Simulation summary

Task: estimate the HSE06 result for ZnZrO3 [I4/mcm].
Answer: calculated density 5.489 g/cm^3, mean nearest-neighbor separation 2.099 Å, unit-cell parameter a 5.610 Å, cell parameter along the c axis 7.867 Å and average Zn-site bond length (8 nearest neighbors) 2.568 Å

Q: What does r2SCAN+SOC give for InYOSe2 [P4/nmm]?
A: The hole effective mass (harmonic mean over directions) is 0.539 m_e.

Task: estimate the LDA result for HgKRbTe [F-43m].
Answer: average volume per atom 33.5 Å³/atom

Task: estimate the B1WC result for chalcopyrite GaCuS2.
Answer: calculated minimum direct band gap 2.024 eV
Experimentally, it has a band gap of 2.44 eV (chalcopyrite).

Task: estimate the LAK result for Ga2In4P3As3 [P-4m2] (remark: doubtful: it includes the strain energy of another functional's geometry).
Answer: E_f -0.44 eV/atom

Q: What does PBEsol give for Cu4S [P-42_1c]?
A: The E_f is 0.13 eV/atom.

Q: What does PBEsol give for Cr2Co5Ni [I4/mmm] (remark: doubtful)?
A: The magnetic moment per atom is 0.08 μB/atom.

Task: estimate the rVV10 result for C4Cl4S3 [P-1].
Answer: E_f -0.06 eV/atom

Task: estimate the MVS result for Ti2Mo8AlNi [P-1].
Answer: calculated VBM–CBM gap 0.00 eV

Q: What does PBEsol give for Al5N4As [R-3m]?
A: The average DOS within approximately ±0.2 eV of the Fermi level is 0.103 states/eV per atom.

Q: What does r2SCAN give for Mn3Mg4S6Se [R3m] (on the lattice of Mg4Hg3S6Se)?
A: The highest spin moment of any atom is 4.491 μ_B.

Task: estimate the HSE06 result for CrMoN2 [P4/mmm] (remark: doubtful: the run may have ended in a false, metastable or unconverged electronic or spin state).
Answer: highest spin moment of any atom 2.737 μ_B